Simulation summary

Bi4Se7S (space group Cm) by rev-vdW-DF2 → volume 27 Å³ per atom
ScZrBi (space group #139), neutral Bi_{i} center, calculated in a cell of 30 atoms by r2SCAN+SOC → density of states within about 0.4 eV of the Fermi level 0.729 states/eV per atom
Mg14GaSn (space group #187), neutral Vac_{Mg} center (next to 1 Ga, 10 Mg and 1 Sn), pure-element reservoirs, 32-atom supercell by HSE06 (remark: doubtful: it includes the strain energy of another functional's geometry) → defect formation energy 0.7 eV
Ti3TaGa2C2 (space group P3m1) by PBEsol → volume 13 Å³ per atom
WMo3S4Te4 (space group #187), neutral S_{Te} center (site 2 of 2), pure-element reservoirs, 48-atom supercell by r2SCAN+rVV10 → defect formation energy -1.5 eV
BaPtBiO6 (space group P312), S substituting for O, 1 in 18 by HSE12s (remark: doubtful: the cells may differ in a second way, such as a distortion that only some of them made, so their differences needn't come from the stated change) → density of states within about 0.4 eV of the Fermi level 0.192 states/eV per atom
PdAu3In3Sn3 (space group #156), (11-20)-oriented surface, 8.9 Å thick film by PBEsol (remark: doubtful) → density of states within about 0.2 eV of the Fermi level 0.460 states/eV per atom
Ga4AlP5 (space group #160) by PBEsol → hole mass (harmonic mean over directions) 0.231 m_e, shear modulus (Hill average) 51.66 GPa, Young's modulus (Hill average) 129.0 GPa, elastic constant C11 163.6 GPa, elastic constant C12 51.47 GPa
Fr3TeSe (space group #143), Cl_{Se} center, 1 out of 6 by r2SCAN (remark: doubtful) → net spin moment of the cell 1 μB, largest spin moment on one atom 0.187 μB
CsCrTe2 (space group #166), (11-20)-oriented surface, 6.2 Å thick film by HSE06 (remark: doubtful) → work function 3.5 eV
Bi3As5Te6 (space group #6) by revTPSS → theoretical band gap 0.0 eV
Pt4S6SeTe (space group #156), neutral Vac_{Pt} center (site 2 of 4), calculated in a cell of 36 atoms by r2SCAN+D3(BJ) → density of states within about 0.4 eV of the Fermi level 0.298 states/eV per atom
Y3Ag3Si2Ge (space group P31m), As substituting for Si, 1 in 6 by SCAN+rVV10 → substitution energy -0.9 eV
IrNiO4 (space group #13) by HISS → net moment 0.2 μB per atom
Al8C2S7O (space group #8) by PBEsol (remark: doubtful: the cell and its end members may not have kept one structure) → energy of mixing from Al4CO4 and Al4CS4 in the Cmc21 structure 68.95 meV/atom
In2Ga3PAs4 (space group #44), (010)-oriented surface, 10.2 Å thick film by HSEsol → theoretical smallest direct gap 1.502 eV